A15 SnZr3, (100) surface plane, outermost layer a half-occupied layer of Zr, subsurface Zr2Sn by r2SCAN => specific surface energy 1.56 J m⁻²
monoclinic Ba3Si4P6 in P21/m, (10-1) surface plane, outermost layer a half-occupied layer of Ba, subsurface Si by r2SCAN => specific surface energy 0.59 J m⁻²